Simulation summary

formula, symmetry, method, remark, average volume per atom [Å3/atom]
Cu2O4Si, No. 141, MACE-MPA-0 (machine-learned potential), doubtful: it relaxed to a cell whose proportions differ from the given one's by over 8%, 11.7